First-principles data

We ran DFT-r2SCAN on an O atom (bonded to 2 In and 1 Ga; 2.73 Å from the defect) at interstitial H (charge +1; as a hydroxyl; nearest metals In at 2.4 Å, Zn at 2.5 Å, Zn at 2.6 Å, In at 2.6 Å and Ga at 2.7 Å) in amorphous InGaZnO4 (remark: not checked against measurements; a learned potential made the glass; without the cell's charged background, about 0.2 eV higher per unit of positive charge; with the core hole its sign may differ) and found that its initial-state contribution to the O 1s binding energy shift from the average over O atoms in the defect-free film is -0.21 eV and its O 1s binding energy shift in the initial-state approximation, relative to the same atom without the defect is 0.14 eV.

When an O atom (bonded to 2 In and 1 Ga; 3.09 Å from the defect) at an O vacancy (charge 0; the missing O was bonded to 1 In and 2 Ga; nearest metals Ga at 1.6 Å, Ga at 1.8 Å, In at 2.2 Å, Ga at 3.2 Å and Ga at 3.5 Å) in amorphous In-Ga oxide (In:Ga = 1:2) is calculated with DFT-r2SCAN (remark: not checked against measurements; a learned potential made the glass; with the core hole its sign may differ), the initial-state contribution to the O 1s binding energy shift from the average over O atoms in the defect-free film is -0.99 eV and the O 1s binding energy shift in the initial-state approximation, relative to the same atom without the defect is 0.13 eV.

We ran DFT-r2SCAN on an O atom (bonded to 3 In; 3.54 Å from the defect) at an O vacancy (charge 0; the missing O was bonded to 4 In; nearest metals In at 1.6 Å, In at 1.8 Å, In at 2.2 Å, In at 2.5 Å and In at 3.6 Å) in amorphous In₂O₃ (remark: not checked against measurements; a learned potential made the glass; with the core hole its sign may differ) and found that its initial-state contribution to the O 1s binding energy shift from the average over O atoms in the defect-free film is -0.39 eV and its O 1s binding energy shift in the initial-state approximation, relative to the same atom without the defect is 0.33 eV.

We ran DFT-r2SCAN on an O atom (of a hydroxyl; neighbours Ga at 1.92 Å (which has 5 O), In at 2.21 Å (6 O), In at 2.52 Å (6 O); H at 0.969 Å; 0.97 Å from the defect) at interstitial H (charge +1; as a hydroxyl; nearest metals Ga at 2.4 Å, In at 2.6 Å, Ga at 2.9 Å, In at 3.0 Å and In at 3.2 Å) in amorphous In-Ga-O with In:Ga = 1:1 (remark: not checked against measurements; a learned potential made the glass; without the cell's charged background, about 0.2 eV higher per unit of positive charge; with the core hole its sign may differ) and found that its initial-state contribution to the O 1s binding energy shift from the average over O atoms in the defect-free film is 1.31 eV and its O 1s binding energy shift in the initial-state approximation, relative to the same atom without the defect is 1.87 eV.